Simulation summary

Within r2SCAN on r2SCAN+rVV10 geometries, a surface W atom (bonded to 10 W, and to O and C of the adsorbate; 0.1 Å above the adsorbate-free surface's top heavy atom) beside intact adsorbed CO on bare (110)-oriented tungsten surface (surface coverage 0.88 nm⁻²) is found to have a ground-state Bader charge of W of 0.34 e and a Bader charge of W with the core hole (hole charge included) of -0.22 e. the bond scission of adsorbed SiH$_3$SiH$_2$SiH$_2$ that gives SiH$_3$SiH$_2$* and SiH$_2$* on the Si-terminated (111) surface of CoSi$_2$ was studied in harmonic transition-state theory on r2SCAN+rVV10//rev-vdW-DF2 (remark: the same calculation in rev-vdW-DF2 missed its lab check on barriers; a bond is so stretched that an adsorbate may be little more than its pieces), where its log10 of the reverse rate constant in s⁻¹ at 300 °C, per site at unit coverages equals -2.1. the reactant complex of the gas-phase oxidative addition Rh(Me-amd)(CO) + HCl → RhH(Me-amd)Cl(CO) (singlet; Me-amd: N,N'-dimethylacetamidinate) was studied in ωB97M-V//ωB97X-D3(BJ) (remark: not checked against measurements), where its ΔH_298 with respect to the isolated reactants equals -65.3 kJ mol⁻¹. Within HSE06, a Fe interstitial defect ($\mathrm{Fe_{i}}$) in Cu$_2$O [Pn$\bar{3}$m] (remark: the guest may have taken a host atom's site) is found to have a d$_{NN}$(Fe–O) at q = +2 of 1.84 Å.